Computed values

Calculations on CoNi₂O₆Te (R3) ((0001)-plane biaxial strain: +1.5%) with PET-OMat-S (machine-learned potential) yield a volume of 11.0 Å³ per atom.

Calculations on ordered Ga₂.₅In₀.₅N₂As (P3m1) with PET-MAD-S 1.6 (machine-learned potential) yield a lowest optical phonon at the zone centre (negative if imaginary) of 27.06 cm⁻¹.